Simulation summary

We ran spin-polarised G0W0 from HSE06 (with r2SCAN+U's spin-orbit coupling added) on Cu₂MnGeO₄ (Pmn2₁, No. 31) (start: HSE06) and found that its band gap by G0W0 from HSE06 with spin-orbit coupling is 1.44 eV, its splitting of the conduction edge between the spins by G0W0 from HSE06 with spin-orbit coupling is 0.00 eV and its margin from the conduction edge up to the lowest empty d level by G0W0 from HSE06 with spin-orbit coupling is 3.52 eV.
We ran spin-polarised G0W0 from HSE06 (with r2SCAN+U's spin-orbit coupling added) on CuMn(CO₃)₂ (P-1, No. 2) (start: HSE06) and found that its band gap by G0W0 from HSE06 with spin-orbit coupling is 4.34 eV, its splitting of the conduction edge between the spins by G0W0 from HSE06 with spin-orbit coupling is 2.56 eV and its margin from the conduction edge up to the lowest empty d level by G0W0 from HSE06 with spin-orbit coupling is 0.00 eV.